First-principles data

* monoclinic MoNbSi3C5 in Cm: vdW-DF-cx (remark: doubtful: it includes the strain energy of another functional's geometry) excess enthalpy over a mechanical mixture of Imm2 Nb2Si3C5 and Imm2 Mo2Si3C5 5.992 meV per atom